{"compound": "NTi", "space_group": "Fm3̄m", "system": "unsupported Ø 1.21 nm nanowire with [110] axial orientation, made, 36 atoms per repeat, as Ti18N18", "method": "r²SCAN", "remark": "this method missed its lab check on elements' work functions; magnetic here, unlike the bulk, perhaps spuriously", "work function [eV]": 4.07}
{"compound": "tungsten (110) substrate carrying an adsorbed layer of atomic iodine", "system": "1.14 nm² cell", "method": "rev-vdW-DF2", "work function for an areal density of 3.5 adsorbates per nm² [eV]": 4.10, "adsorbate Bader charge, averaged over the adlayer, at 3.5 adsorbates/nm² [e]": -0.38, "work function for an areal density of 4.4 adsorbates per nm² [eV]": 4.06, "adsorbate Bader charge, averaged over the adlayer, at 4.4 adsorbates/nm² [e]": -0.37, "work function for an areal density of 5.3 adsorbates per nm² [eV]": 4.03, "adsorbate Bader charge, averaged over the adlayer, at 5.3 adsorbates/nm² [e]": -0.37}
{"compound": "pseudomorphic Mo on Ti(0001)", "system": "3 monolayers", "method": "r2SCAN+rVV10", "remark": "the slab's magnetism may be an artefact", "work function [eV]": 4.37, "nearest-neighbor distance from the first layer to substrate Ti [angstrom]": 2.62, "layer-resolved Hirshfeld spin moment per atom of the top layer, absolute value [Bohr magnetons]": 0.00, "surface-layer d-band centre with respect to the Fermi level [eV]": -0.16}
{"compound": "Ni2Si", "space_group": "Pnma", "system": "free-standing 0.48 nm diameter [001] nanowire, 12 atoms per repeat, as Ni8Si4", "method": "RPBE on rescaled r2SCAN geometries", "remark": "this method missed its lab check on elements' work functions", "work function [eV]": 4.55}
{"compound": "O-covered Cu(100) at a coverage of 15.8 O atoms/nm², starting from the clean surface", "system": "1.01 nm² cell", "method": "r2SCAN+rVV10", "remark": "a rebuilt layer, which a real surface needn't reach; r2SCAN+rVV10's magnetism here may be an artefact; this method missed its lab check on level shifts", "work function [eV]": 5.70, "work function change relative to the unmodified surface [eV]": 1.10}
{"compound": "bare Mo(110)", "system": "full inhibitor layer of FC6H4NH2 (bound by FC6H4NH2 → C6H5NF* + ½ H2), 1.54 nm² cell, 2.6 molecules per nm²", "method": "r2SCAN+rVV10", "remark": "the full layer is bonded otherwise than a lone molecule", "work function [eV]": 3.69}
{"compound": "ruthenium (0001) substrate carrying an adsorbed layer of atomic hydrogen", "system": "1.02 nm² cell", "method": "rev-vdW-DF2", "work function for an areal density of 9.8 adsorbates per nm² [eV]": 5.28, "adsorbate Bader charge, averaged over the adlayer, at 9.8 adsorbates/nm² [e]": -0.24, "work function for an areal density of 11.8 adsorbates per nm² [eV]": 5.26, "adsorbate Bader charge, averaged over the adlayer, at 11.8 adsorbates/nm² [e]": -0.24, "work function for an areal density of 13.8 adsorbates per nm² [eV]": 5.24, "adsorbate Bader charge, averaged over the adlayer, at 13.8 adsorbates/nm² [e]": -0.23}
{"compound": "pseudomorphic Co on V(110)", "system": "3 monolayers", "method": "r2SCAN+rVV10", "remark": "the slab's magnetism may be an artefact", "work function [eV]": 4.57, "nearest-neighbour distance between first-layer atoms and substrate V atoms [angstrom]": 2.49, "net atomic charge from Bader analysis, per first-layer atom [e]": -0.32, "layer-resolved Hirshfeld spin moment per atom of the top layer, absolute value [Bohr magnetons]": 1.99, "surface-layer d-band centre with respect to the Fermi level [eV]": -1.76}
{"compound": "pseudomorphic Os on bare TiN(100)", "system": "2 monolayers", "method": "r2SCAN+rVV10", "work function [eV]": 5.23, "nearest-neighbor distance from the first layer to substrate N [angstrom]": 2.04, "net atomic charge from Bader analysis, per first-layer atom [e]": -0.05, "layer-resolved Hirshfeld spin moment per atom of the top layer, absolute value [Bohr magnetons]": 0.85, "surface-layer d-band centre with respect to the Fermi level [eV]": -1.53}
{"compound": "CN overlayer on tetragonal MoSi₂(112) with Si termination", "system": "1.24 nm² cell", "method": "rev-vdW-DF2", "remark": "the surface itself rearranges", "work function for an areal density of 8.1 adsorbates per nm² [eV]": 7.57, "adsorbate Bader charge, averaged over the adlayer, at 8.1 adsorbates/nm² [e]": -1.25, "work function for an areal density of 9.7 adsorbates per nm² [eV]": 7.70, "adsorbate Bader charge, averaged over the adlayer, at 9.7 adsorbates/nm² [e]": -1.17}
{"compound": "adlayer of CuCp on Al-terminated θ-CuAl2(001)", "system": "1.83 nm² cell", "method": "rev-vdW-DF2", "remark": "the surface itself rearranges", "work function for an areal density of 3.8 adsorbates per nm² [eV]": 4.29, "adsorbate Bader charge, averaged over the adlayer, at 3.8 adsorbates/nm² [e]": -1.18, "work function for an areal density of 4.4 adsorbates per nm² [eV]": 4.58, "adsorbate Bader charge, averaged over the adlayer, at 4.4 adsorbates/nm² [e]": -1.24, "work function for an areal density of 4.9 adsorbates per nm² [eV]": 4.78, "adsorbate Bader charge, averaged over the adlayer, at 4.9 adsorbates/nm² [e]": -1.27}
{"compound": "NO/NbSi₂(101̄2) adlayer system with Si termination", "system": "1.53 nm² cell", "method": "rev-vdW-DF2", "remark": "the surface itself rearranges", "work function for an areal density of 3.9 adsorbates per nm² [eV]": 5.28, "adsorbate Bader charge, averaged over the adlayer, at 3.9 adsorbates/nm² [e]": -1.98, "work function for an areal density of 5.2 adsorbates per nm² [eV]": 5.37, "adsorbate Bader charge, averaged over the adlayer, at 5.2 adsorbates/nm² [e]": -1.97}